{"formula": "bilayer of boron phosphide on WSSe (S-W-Se from the bottom) with its upper layer shifted 7/12 of the cell's long diagonal from AbA Ab stacking", "case": "sites lettered from the bottom, anions in capitals, strained to a common lattice, AbA Bc is at 1/3", "xc": "r2SCAN+rVV10", "remark": "not checked against measurements", "energy referenced to the AbA Bc stacking configuration [meV per unit cell]": 36.95, "spacing of the atomic planes bounding the van der Waals gap [angstrom]": 3.730, "dipole potential step (upper vacuum relative to lower vacuum) [mV]": 801.8}